DFT results

Ta-site Sb in amorphous TaC, mean of the per-site values; DFT (r2SCAN) (remark: not checked against measurements; a learned potential made the glass); substitution energy (against bulk Sb and bulk Ta) 4.34 eV
Sb in place of one Ru atom in the top plane of the Ru(10-11) surface; rev-vdW-DF2 (remark: this method missed its lab check on pure metals); substitution energy (Sb taken from gaseous SbH3 minus 3/2 H2, Ru returned to solid Ru) -3.51 eV; segregation energy (from the like site 4.4 Å deep, negative if this site is favored) -3.01 eV
Pd_Ti defect 5.1 Å beneath the Si/Ti-terminated (210) surface of TiSi, a > c > b; rev-vdW-DF2 (remark: this method missed its lab check on pure metals); substitution energy (Pd taken from solid Pd, Ti returned to solid Ti) 1.73 eV
W-site Re in amorphous W$_{50}$Si$_{20}$N$_{30}$, mean of the per-site values; PBEsol on r²SCAN geometries (remark: not checked against measurements; a learned potential made the glass); substitution energy (against bulk Re and bulk W) 0.43 eV